clean TiN(100) vs. amorphous Si₃N₄ (4.3 NH₂/nm², 4.3 NH/nm²), initial uptake of bis(cyclopentadienyl)ruthenium after the inhibitor pyridine (100 Pa; a full layer wherever it stays), partial pressure of the precursor: 10 Pa
functional: transition-state theory on optB88-vdW//r2SCAN+rVV10 (no better than guessing on published processes)
remark: r2SCAN+rVV10 missed its lab check on sticking probabilities; first steps on ideal surfaces, not a film's selectivity; one patch of a glass that a learned potential made; the slab has a lower form; this approach missed its lab check on selectivity; uptake on TiN(100) may be too low
log10 of the uptake rate on TiN(100) over that on Si3N4 (150 °C): -22.4
log10 of the uptake rate on TiN(100) over that on Si3N4 (250 °C): -17.9
log10 of the uptake rate on TiN(100) over that on Si3N4 (350 °C): -14.9